DFT results

Mg2CdZnSe4 (Cm, monoclinic), +1.6% biaxial strain in the (001) plane, other dimensions held by PBEsol -> static εr 9
CsBrI2 (R-3m) by r2SCAN -> static εr 9
CsBrCl2 (R-3m) by LDA -> static εr 7
K2NiF4-type dicalcium silicate, +2.4% uniaxial strain along [110], other dimensions held by r2SCAN -> static εr 17